Computed values

Formula	Space group	System	Method	Remark	Result
NbNi2Al	P4/mmm	(110) surface, 13.7 Å film	PBEsol	-	density of states N(E) averaged over approximately E_F ± 0.2 eV 0.624 states/eV per atom
RhCoF6	R-3	-	r2SCAN+rVV10	doubtful: the run may have ended in a false, metastable or unconverged electronic or spin state	density of states N(E) averaged over approximately E_F ± 0.2 eV 0.603 states/eV per atom; spin polarization near E_F -96.87 %
Pt2Au2Cu3	P-1	-	r2SCAN	-	density of states N(E) averaged over approximately E_F ± 0.2 eV 0.360 states/eV per atom
InCuAg4	P4/mmm	(110) facet, t_film = 4.2 Å	LDA	doubtful	density of states N(E) averaged over approximately E_F ± 0.2 eV 0.422 states/eV per atom
MnCo3Al4	P4/mmm	-	WC	-	density of states N(E) averaged over approximately E_F ± 0.2 eV 0.487 states/eV per atom; spin polarization near E_F -13.03 %; maximum site-projected spin moment 2.066 μ_B
AlGaCu	P4/nmm	-	HSE06	-	density of states N(E) averaged over approximately E_F ± 0.2 eV 0.239 states/eV per atom
GaAgLa6	I4/mmm	(100) facet, t_film = 10.6 Å	HSEsol	-	density of states N(E) averaged over approximately E_F ± 0.2 eV 0.849 states/eV per atom
Cu2RhBa	R3m	(11-20) facet, t_film = 4.3 Å	HSEsol+SOC	-	density of states N(E) averaged over approximately E_F ± 0.2 eV 0.500 states/eV per atom